Calculations on an In atom (neighbours O at 2.10, 2.20, 2.23, 2.24 and 2.41 Å; H at 1.80 Å; nearest metal Zn at 3.09 Å; 1.8 Å from the defect) at an O vacancy holding one H (charge -1; as H on metal; the missing O was bonded to 3 In and 1 Ga; nearest metals Ga at 1.5 Å, Zn at 1.9 Å, Ga at 2.2 Å, Zn at 3.2 Å and Ga at 3.3 Å) in a-InGaZnO$_4$ with HSE06 ΔSCF on r2SCAN geometries (remark: not checked against measurements; a learned potential made the glass; metals trap two of the electrons, and in HSE06 such forms are almost never as stable as charge +1; without the cell's charged background, about 0.2 eV higher per unit of positive charge) yield a core-level In 3d binding-energy shift (relative to its element's mean in the defect-free film) of -0.33 eV.